Computed values

crystal & system & functional & remark & ¹⁷O quadrupolar coupling constant C_Q [MHz] \\
\hline
amorphous InGaZnO$_4$ quenched at 3 K/ps & O atom (bonded to 2 In and 2 Zn; 2.86 Å from the defect) at an O vacancy (charge 0; the missing O was bonded to 3 In and 1 Zn; nearest metals Zn at 1.7 Å, In at 1.8 Å, In at 2.6 Å, In at 3.1 Å and In at 3.3 Å) & HSE06 on r2SCAN geometries & such values missed their lab check; a learned potential made the glass & 2.77 \\